Simulation summary

| formula | system | functional | remark | result |
|---|---|---|---|---|
| H on O's site in a stack of monoclinic HfO2(001) between TiN(111) electrodes | 2.0 Å from the outermost electrode layer at interface 1, site with 2 Hf + 1 Ti nearest neighbours, areal density 6.3×10¹³ cm⁻² | LAK | one site in one model; only its sign was checked against measurements | electron barrier shift (positive for an increase in effective work function) -0.06 eV |
| single Cl-for-O substitution in an amorphous oxide with cation composition In:Ga:Zn = 2:1:1 | on O site, pre-defect bond distances to Ga/Zn/In = 1.84/1.86/2.14 Å | HSE06 | a learned potential made the glass; not checked against measurements; one site in one model; includes a lasting rearrangement of the glass | reaction energy Er for occupying the vacant O site from ½Cl2 (charge state going from 0 to +1, electron chemical potential at the CBM, negative if downhill) -2.31 eV; reaction energy Er for occupying the vacant O site from ½Cl2 (charge state going from +2 to +1, electron chemical potential at the CBM, negative if downhill) -1.81 eV |
| gas-phase reaction InF3(NMe3) → InF3 + NMe3 | - | a collision-limit estimate on PBE0-D3(BJ) | not checked against measurements | log₁₀ of the upper-bound high-pressure-limit rate coefficient in s⁻¹ at 200 °C 0.8; log₁₀ of the upper-bound high-pressure-limit rate coefficient in s⁻¹ at 300 °C 3.9; log₁₀ of the upper-bound high-pressure-limit rate coefficient in s⁻¹ at 400 °C 6.0 |
| the gas-phase ligand exchange MoCl5 + AlH3 → MoHCl4 + AlH2Cl | - | CCSD(T)//ωB97X-D3(BJ) | not checked against measurements | ΔH_rxn at 298 K -108.4 kJ/mol |
| gas-phase reaction LaCp3(thf) → LaCp3 + THF | thf: tetrahydrofuran | a collision-limit estimate on ωB97M(2)//PBE0-D3(BJ) | not checked against measurements | log₁₀ of the upper-bound high-pressure-limit rate coefficient in s⁻¹ at 200 °C 9.7; log₁₀ of the upper-bound high-pressure-limit rate coefficient in s⁻¹ at 300 °C 11.3; log₁₀ of the upper-bound high-pressure-limit rate coefficient in s⁻¹ at 400 °C 12.3 |
| O atom adsorbed on Ru(0001) at a CO precoverage of 7.9 nm⁻² | A = 1.02 nm² | rev-vdW-DF2 | this method missed its lab check on clean surfaces | formation energy referenced to gas-phase H2O and H2 -0.35 eV; adsorption energy relative to that on the clean surface (positive = destabilized) 0.28 eV |
| the gas-phase reaction Ru(C2H5)Cp(CO) + Si(OH)2(OSiH3)2 → RuH(OSi(OH)(OSiH3)2)(C2H5)Cp(CO) | second reactant: a molecular model of a geminal silanol; surface modeled: silica | transition-state theory with Eckart tunneling on ωB97M-V//ωB97X-D3(BJ) | not checked against measurements | log10 of the reaction efficiency k/k_coll at 100 °C in the high-pressure limit -16.8; log10 of the reaction efficiency k/k_coll at 200 °C in the high-pressure limit -14.9; log10 of the reaction efficiency k/k_coll at 300 °C in the high-pressure limit -13.7; log10 of the reaction efficiency k/k_coll at 400 °C in the high-pressure limit -12.8 |
| NH3-assisted Si(OH)3-NHSiH3 + H2O reaction (aqueous Si–N cleavage, silicon nitride cluster model) | with 3 extra explicit water molecules and 1 M etchant, via an associative route | r²SCAN-D4/SMD//B3LYP-D4 | this method missed its lab check | Gibbs free energy of the product complex relative to the separated reactants at 25 °C -28.5 kJ/mol |
| amorphous indium gallium zinc oxide with an atomic ratio of In:Ga:Zn = 4:1:1 | O atom (bonded to 2 In and 1 Ga; 2.77 Å from the defect) at an O vacancy holding two H (charge 0; as two H on metals; the missing O was bonded to 4 In; nearest metals In at 2.2 Å, In at 2.2 Å, In at 2.2 Å, In at 2.3 Å and In at 3.7 Å) | LAK on r²SCAN geometries | such values missed their lab check; a learned potential made the glass; includes a lasting rearrangement of the glass | ¹⁷O C_Q 5.77 MHz |
| Si0.5Ge0.5 (001) 2x1, clean, fully strained to Si, in-plane strain −2.0% | reaction Si2H6(g) → Si2H5* + H* (dissociative adsorption) at the two atoms of one dimer (bare Si and bare Si), surface supercell of 2.36 nm² | transition-state theory on RPBE//r²SCAN+rVV10 | r2SCAN+rVV10 missed its lab check on barriers; one random arrangement of the alloy | log10(rate/s⁻¹) per free site from the gas at 1 Torr, 400 °C -2.3; log10(rate/s⁻¹) per free site from the gas at 1 Torr, 600 °C -1.5; log10(rate/s⁻¹) per free site from the gas at 1 Torr, 800 °C -1.0; log10(rate/s⁻¹) per free site from the gas at 1 Torr, 1000 °C -0.6 |
| hydroxyl-covered monoclinic ZrO2(-111) with a bridging OH density of 4.5 × 10¹⁴ cm⁻² | Cl atom (bonded to Mo) of intact adsorbed MoO2Cl2, adsorbate coverage of 0.75 per nm² | r²SCAN on r²SCAN+rVV10 geometries | a bond of the surface opens | ground-state Bader charge of Cl -0.49 e; net Bader charge of the core-ionized chlorine atom, core-hole charge included 0.12 e; ΔN_Bader of the adsorbate (core-hole state minus ground state, overestimates charge transfer) 0.28 |
| interstitial F at the Σ5 (310)[001] symmetric tilt grain boundary in L12 Al3Sc | 0.95 solute atoms per nm² | r2SCAN | - | shortest fluorine-aluminum distance 1.88 Å; shortest fluorine-scandium distance 2.13 Å; GB expansion along the plane normal, referenced to the clean GB 0.05 Å |